Rh5Pt (space group P4/mmm), (110) surface, 3.8 Å film
functional: vdW-DF-cx
remark: doubtful: it includes the strain energy of another functional's geometry
surface energy: 2.97 J/m²

ordered In0.625Al0.375N (space group No. 6)
functional: r²SCAN+D4
computed widest gap near the Fermi level: 1.232 eV
computed gap between filled and empty levels: 1.232 eV

MoO3-II (space group P21/m), P substituting for Mo, 25% P
functional: vdW-DF-cx
net spin moment of the cell: 1 μB
largest spin moment on one atom: 0.566 μB

KIrTe2 (space group No. 12)
functional: LDA
remark: doubtful
hole mass (harmonic mean over directions): 1.157 m_e

Cs2MnBr6 (space group Fm-3m), (110) surface, 11.2 Å film
functional: r²SCAN
ionization potential: 6.50 eV

MgBeSi2As3P (space group No. 1)
functional: PET-OMAD-S (machine-learned potential)
shear modulus (Hill average): 37.73 GPa
Young's modulus (Hill average): 96.38 GPa
highest zone-centre vibration of the computed cell: 510.4 cm⁻¹
energy of mixing from MgBeSi2As4 and MgBeSi2P4 in the I-4 structure: 1.744 meV/atom
Poisson's ratio (Hill average): 0.277
longitudinal speed of sound in a polycrystal: 5.901 km/s

IrNiSe4 (space group C2/m), neutral Ir vacancy, 36-atom cell, from the pure elements
functional: HSE06+D3(BJ)
remark: doubtful: it includes the strain energy of another functional's geometry
defect formation energy: 2.49 eV

ordered Cd0.4Zn0.6S0.4Se0.6 (space group No. 44), indium substituting for zinc (next to 2 S and 2 Se), 1 in every 9 substituted
functional: r²SCAN
remark: doubtful: the moment doesn't fit the electron count, so bands are partly filled on this k-mesh
net spin moment of the cell: 0.875 μB
largest spin moment on one atom: 0.212 μB

Sc3RhIn3Sn2 (space group No. 157), neutral vacancy on the tin sublattice, supercell size: 27 atoms
functional: r²SCAN
density of states within about 0.4 eV of the Fermi level: 0.458 states/eV per atom

MgRhCuSn (space group No. 216), (110) face, 8.9 Å thin film
functional: BEEF-vdW
work function: 4.23 eV

Hf2TiMoN2 (space group No. 38), carbon substituting for nitrogen (next to 4 Hf, 1 Mo and 1 Ti), 1 in every 8 substituted
functional: PBEsol
density of states within about 0.4 eV of the Fermi level: 0.535 states/eV per atom

CrPdP (space group No. 189), (10-10) face, 5.5 Å thin film
functional: PBEsol
surface energy: 1.57 J/m²

Rh2NiZn3 (space group No. 164), (10-10) face, 3.6 Å thin film
functional: BEEF-vdW
density of states within about 0.2 eV of the Fermi level: 1.357 states/eV per atom

Zr3TiSe4 (space group Fdd2)
functional: PBEsol
density of states within about 0.4 eV of the Fermi level: 0.451 states/eV per atom

ZrMnGa5 (space group No. 123)
functional: r²SCAN
lattice constant a: 4.086 Å
lattice constant c: 6.955 Å

V2AlC (vanadium aluminium carbide) (space group No. 160)
functional: PBEsol
remark: without LO-TO splitting
top optical phonon: 726 cm⁻¹